We ran HSE06 on the MgNiO$_{3}$(0001) surface in No. 148 (18.0 Å film) and found that its mean distance to the nearest neighbour is 1.865 Å, its distance between the film's outermost nuclei is 15.74 Å and its shortest distance between two atoms is 1.813 Å.
We ran PBEsol on a (100) film of CaAl2Se4 (about 7 Å thick (on the ordered crystal's own axes), with Te for the outermost Se) and found that its mean distance to the nearest neighbour is 2.552 Å, its height between the outermost atoms is 7.004 Å and its distance from a replaced site to the nearest atom of the rest of the film is 2.604 Å.
We ran r²SCAN on the Hf$_{2}$Nb$_{2}$Zn(110) surface in No. 139 (4.7 Å film) and found that its mean distance to the nearest neighbour is 2.722 Å, its distance between the film's outermost nuclei is 2.416 Å and its shortest distance between two atoms is 2.603 Å.
We ran r²SCAN on the Zn$_{2}$InAl$_{2}$(100) surface in No. 139 (4.0 Å film) and found that its mean distance to the nearest neighbour is 2.581 Å, its distance between the film's outermost nuclei is 2.344 Å and its shortest distance between two atoms is 2.478 Å.
We ran r²SCAN on the Y$_{2}$NiIn(110) surface in No. 123 (12.0 Å film) and found that its mean distance to the nearest neighbour is 2.897 Å, its distance between the film's outermost nuclei is 9.784 Å and its shortest distance between two atoms is 2.647 Å.
We ran r²SCAN on the LaZn$_{2}$In(001) surface in No. 51 (7.7 Å film) and found that its mean distance to the nearest neighbour is 2.812 Å, its distance between the film's outermost nuclei is 5.227 Å and its shortest distance between two atoms is 2.622 Å.
We ran r²SCAN on the HfTiNbSi$_{6}$(110) surface in No. 44 (9.1 Å film) and found that its mean distance to the nearest neighbour is 2.592 Å, its distance between the film's outermost nuclei is 7.008 Å and its shortest distance between two atoms is 2.495 Å.
We ran r²SCAN on the (110) surface of HfPdCuIn in F-43m (13.6 Å film) and found that its mean distance to the nearest neighbour is 2.747 Å, its distance between the film's outermost nuclei is 11.65 Å and its shortest distance between two atoms is 2.703 Å.
We ran PBEsol on a thin film exposing the (10$\bar{1}$0) face of KSrBi (about 10 Å thick, with As for the outermost Bi) and found that its mean distance to the nearest neighbour is 3.129 Å, its height between the outermost atoms is 8.227 Å and its distance from a replaced site to the nearest atom of the rest of the film is 3.014 Å.
We ran PBEsol on a (10-10) film of Pt3GeBi5 (about 11 Å thick (on the ordered crystal's own axes), with As for the outermost Bi) and found that its mean distance to the nearest neighbour is 2.570 Å, its height between the outermost atoms is 8.717 Å and its distance from a replaced site to the nearest atom of the rest of the film is 2.438 Å.
We ran r²SCAN on the (110) surface of NiAuSn3 in P21/c (9.2 Å film) and found that its mean distance to the nearest neighbour is 2.629 Å, its distance between the film's outermost nuclei is 8.246 Å and its shortest distance between two atoms is 2.516 Å.
We ran HSE06 on the SrAg$_{2}$S$_{2}$(0001) surface in No. 164 (13.8 Å film) and found that its mean distance to the nearest neighbour is 2.681 Å, its distance between the film's outermost nuclei is 11.68 Å and its shortest distance between two atoms is 2.546 Å.